First-principles data

According to r2SCAN, orthorhombic TiNbB2 [Amm2] has an average interband ε₂ between 800 and 2500 nm of 18.
According to r2SCAN, LaY2Cu2Al7 [R-3m] has an average interband ε₂ between 800 and 2500 nm of 29.
At the r2SCAN level, orthorhombic Y2RuAuGa4 [Amm2] shows an average interband ε₂ between 800 and 2500 nm of 29.
According to r2SCAN, tetragonal YPd9Sn2 [P4/mmm] has an average interband ε₂ between 800 and 2500 nm of 41.
At the r2SCAN level, La2Ru2Zn [C2/c] shows an average interband ε₂ between 800 and 2500 nm of 36.
According to r2SCAN, PrB2C2 [P4/mbm] has an average interband ε₂ between 800 and 2500 nm of 6.8.
At the r2SCAN level, rhombohedral V8W3Al [R3m] shows an average interband ε₂ between 800 and 2500 nm of 51.
At the r2SCAN+rVV10 level, orthorhombic Y4Bi3P [Cmmm] shows an average interband ε₂ between 800 and 2500 nm of 10.
At the r2SCAN level, orthorhombic HfNiGa4 [Cmcm] shows an average interband ε₂ between 800 and 2500 nm of 47.
At the r2SCAN level, TcOs [P-6m2] shows an average interband ε₂ between 800 and 2500 nm of 35.
According to r2SCAN, orthorhombic Zr7Ir2Te2 [Imm2] has an average interband ε₂ between 800 and 2500 nm of 33.
At the r2SCAN level, monoclinic Pt3Cu8 [C2/m] shows an average interband ε₂ between 800 and 2500 nm of 40.
At the r2SCAN+rVV10 level, tetragonal Ba10Bi4O3 [I4/mmm] shows an average interband ε₂ between 800 and 2500 nm of 6.4.
At the r2SCAN level, Ti5Au2C3 [R-3m] shows an average interband ε₂ between 800 and 2500 nm of 44.
According to r2SCAN, monoclinic HfZrNiAs [P2_1/m] has an average interband ε₂ between 800 and 2500 nm of 33.
At the r2SCAN level, tetragonal TiMnAl6 [P4/mmm] shows an average interband ε₂ between 800 and 2500 nm of 31.
According to r2SCAN, TiNiPdZn [I-4m2] has an average interband ε₂ between 800 and 2500 nm of 34.
At the r2SCAN level, tetragonal Sc2Mg2Cu2AgZn [P-4m2] shows an average interband ε₂ between 800 and 2500 nm of 33.
At the r2SCAN level, Ti2MoAl [P4/mmm] shows an average interband ε₂ between 800 and 2500 nm of 30.
According to r2SCAN, tetragonal Ti2AlSi2 [P4/mbm] has an average interband ε₂ between 800 and 2500 nm of 23.
At the r2SCAN+rVV10 level, monoclinic Ba2ZnInN [P2_1/m] shows an average interband ε₂ between 800 and 2500 nm of 15.
According to r2SCAN, monoclinic SrGaGe3 [P2_1/m] has an average interband ε₂ between 800 and 2500 nm of 11.
According to r2SCAN, hexagonal YIr3Si2 [P6/mmm] has an average interband ε₂ between 800 and 2500 nm of 18.
According to r2SCAN, orthorhombic Ba2Pt2Cu [Immm] has an average interband ε₂ between 800 and 2500 nm of 19.